First-principles data

Task: estimate the r2SCAN result for SrTiGe2O7 (C2).
Answer: mean on site force constant (Sr) 158 N/m, mean on site force constant (Ti) 337 N/m, mean on site force constant (Ge) 559 N/m and mean on site force constant (O) 253 N/m

Task: estimate the r2SCAN result for SrAuF4 (I4/mcm).
Answer: mean on site force constant (Sr) 125 N/m, mean on site force constant (Au) 247 N/m and mean on site force constant (F) 86 N/m

Task: estimate the r2SCAN result for delta-AuSn (P63/mmc).
Answer: mean on site force constant (Au) 86 N/m and mean on site force constant (Sn) 76 N/m

Task: estimate the r2SCAN result for LaNiIn (P-62m).
Answer: mean on site force constant (La) 80 N/m, mean on site force constant (Ni) 43 N/m and mean on site force constant (In) 86 N/m

Q: What does r2SCAN give for hcp Ru (P63/mmc)?
A: The mean on site force constant (Ru) is 245 N/m.

Q: What does r2SCAN give for CsAlO2 (Fd-3m)?
A: The mean on site force constant (Cs) is 55 N/m, the mean on site force constant (Al) is 452 N/m and the mean on site force constant (O) is 250 N/m.

Task: estimate the r2SCAN+U result for Sr2CoReO6 (R-3).
Answer: mean on site force constant (Sr) 89 N/m, mean on site force constant (Co) 157 N/m, mean on site force constant (Re) 662 N/m and mean on site force constant (O) 168 N/m

Q: What does r2SCAN+U give for Cu3MgFe2O8 (R-3m)?
A: The mean on site force constant (Cu) is 245 N/m, the mean on site force constant (Mg) is 190 N/m, the mean on site force constant (Fe) is 292 N/m and the mean on site force constant (O) is 180 N/m.

Q: What does r2SCAN give for NaTbO2 (I41/amd)?
A: The mean on site force constant (Na) is 75 N/m, the mean on site force constant (Tb) is 241 N/m and the mean on site force constant (O) is 143 N/m.

Q: What does r2SCAN+U give for ZnVO3 (P-1)?
A: The mean on site force constant (Zn) is 154 N/m, the mean on site force constant (V) is 404 N/m and the mean on site force constant (O) is 221 N/m.

Q: What does r2SCAN+U give for VO2 (P-1)?
A: The mean on site force constant (V) is 379 N/m and the mean on site force constant (O) is 225 N/m.

Task: estimate the r2SCAN+U result for CoPO4 (Pna21).
Answer: mean on site force constant (Co) 330 N/m, mean on site force constant (P) 933 N/m and mean on site force constant (O) 345 N/m

Q: What does r2SCAN give for Gd11Y5O24 (C2)?
A: The mean on site force constant (Gd) is 243 N/m, the mean on site force constant (Y) is 225 N/m and the mean on site force constant (O) is 153 N/m.

Task: estimate the r2SCAN+rVV10 result for Zr(HPO3)2 (P-3).
Answer: mean on site force constant (Zr) 397 N/m, mean on site force constant (H) 163 N/m, mean on site force constant (P) 977 N/m and mean on site force constant (O) 349 N/m

Q: What does r2SCAN give for CuB2O4 (I-42d)?
A: The mean on site force constant (Cu) is 232 N/m, the mean on site force constant (B) is 514 N/m and the mean on site force constant (O) is 418 N/m.

Task: estimate the r2SCAN result for CaMgGeO4 (Pnma).
Answer: mean on site force constant (Ca) 147 N/m, mean on site force constant (Mg) 152 N/m, mean on site force constant (Ge) 605 N/m and mean on site force constant (O) 233 N/m

Q: What does r2SCAN+rVV10 give for Sr5Sb3F (I4/mcm)?
A: The mean on site force constant (Sr) is 66 N/m, the mean on site force constant (Sb) is 71 N/m and the mean on site force constant (F) is 68 N/m.

Q: What does r2SCAN give for SmCo3Ga2 (P6/mmm)?
A: The mean on site force constant (Sm) is 104 N/m, the mean on site force constant (Co) is 118 N/m and the mean on site force constant (Ga) is 125 N/m.

Q: What does r2SCAN+rVV10 give for Ba4Gd2Cd3S10 (Cmc21)?
A: The mean on site force constant (Ba) is 75 N/m, the mean on site force constant (Gd) is 124 N/m, the mean on site force constant (Cd) is 94 N/m and the mean on site force constant (S) is 94 N/m.

Q: What does r2SCAN+U give for Mg14ZnNiO16 (P4/mmm)?
A: The mean on site force constant (Mg) is 190 N/m, the mean on site force constant (Zn) is 156 N/m, the mean on site force constant (Ni) is 207 N/m and the mean on site force constant (O) is 197 N/m.

Q: What does r2SCAN+U give for Ba2Ni(OH)6 (P21/c)?
A: The mean on site force constant (Ba) is 116 N/m, the mean on site force constant (Ni) is 180 N/m, the mean on site force constant (O) is 336 N/m and the mean on site force constant (H) is 276 N/m.

Q: What does r2SCAN give for Na2CN2 (C2/m)?
A: The mean on site force constant (Na) is 53 N/m, the mean on site force constant (C) is 848 N/m and the mean on site force constant (N) is 467 N/m.

Q: What does r2SCAN give for Cu3AsS4 (I-42m)?
A: The mean on site force constant (Cu) is 69 N/m, the mean on site force constant (As) is 206 N/m and the mean on site force constant (S) is 136 N/m.

Q: What does r2SCAN give for half-Heusler GdNiBi?
A: The mean on site force constant (Gd) is 128 N/m, the mean on site force constant (Ni) is 71 N/m and the mean on site force constant (Bi) is 129 N/m.